Simulation summary

wurtzite AlN with Mg on 16.7% of the cation sites and Si on 16.7% of the cation sites ((0001) film at -3% biaxial strain, one quasi-random Al32Mg8Si8N48 cell, uniform polarization reversal through the layered hexagonal structure) was studied in r2SCAN (remark: not checked against measurements), where its switching barrier equals 639.8 meV per formula unit, its energy of the reversed state relative to the start, with the dopants left in place equals 0.7 meV per formula unit and its spontaneous polarization (half the charge switched along c) equals 148.7 μC/cm². Hf-substituted wurtzite AlN (cation-site fraction 6.25%) with compensating cation vacancies (cation-site fraction 2.08%) (Al<sub>44</sub>Hf<sub>3</sub>N<sub>48</sub> SQS (one configuration), (0001) film strained biaxially by 0%, homogeneous +P to -P or reverse switching through the layered hexagonal structure) was studied in r2SCAN+rVV10 (remark: not checked against measurements), where its switching barrier equals 352.8 meV per formula unit, its energy of the reversed state relative to the start, with the dopants left in place equals 2.5 meV per formula unit and its spontaneous polarization (half the charge switched along c) equals 128.3 μC/cm². Ce-doped polar orthorhombic HfO<sub>2</sub> (Pca2₁) with Ce on 12.5% of cation sites (ε = 0% (biaxial), (111) film, Hf<sub>28</sub>Ce<sub>4</sub>O<sub>64</sub> SQS supercell, uniform P reversal along the tetragonal-mediated path) was studied in r2SCAN+rVV10 (remark: not checked against measurements), where its switching barrier equals 61.3 meV per formula unit, its energy of the reversed state relative to the start, with the dopants left in place equals 3.5 meV per formula unit, its spontaneous polarization (half the charge switched along c) equals 48.8 μC/cm² and its spontaneous polarization (normal to the film) equals 28.4 μC/cm². polar orthorhombic (Pca21) HfO<sub>2</sub> with Sc on 6.25% of the cation sites and V on 6.25% of the cation sites (zero stress, one Hf<sub>28</sub>Sc<sub>2</sub>V<sub>2</sub>O<sub>64</sub> SQS supercell, coherent switching path through the t-phase) was studied in HSE06 on r2SCAN+rVV10 geometries (remark: not checked against measurements; the tetragonal structure is distorted), where its switching barrier equals 24.0 meV per formula unit. polar Pca2₁ ZrO<sub>2</sub> containing Lu on 6.25% of cation sites together with compensating O-site vacancies on 1.56% of O sites ((001)-oriented film at 0% biaxial strain, single Zr<sub>30</sub>Lu<sub>2</sub>O<sub>63</sub> special quasirandom structure, lowest unconstrained polarization-switching path found for 32 formula units) was studied in r2SCAN (remark: not checked against measurements), where its switching barrier equals 28.6 meV per formula unit. polar orthorhombic (Pca21) HfO2 with La on 12.5% of the cation sites and compensating vacancies on 3.12% of the O sites, with the dopants clustered on neighbouring sites (stress-free, Hf28La4O62 cell, uniform polarization reversal through the tetragonal structure) was studied in HSE06 on r2SCAN+rVV10 geometries (remark: not checked against measurements; the polar phase is strongly distorted), where its switching barrier equals 14.9 meV per formula unit. Within HSE06 on r2SCAN+rVV10 geometries, polar orthorhombic (Pca21) Hf<sub>0.5</sub>Zr<sub>0.5</sub>O<sub>2</sub> with N on 1.56% of the anion sites and F on 1.56% of the anion sites (zero stress, single Hf<sub>16</sub>Zr<sub>16</sub>O<sub>62</sub>NF SQS, homogeneous polarization switching via Pbcm, O ions crossing the cation planes) (remark: not checked against measurements) is found to have a switching barrier of 176.7 meV per formula unit.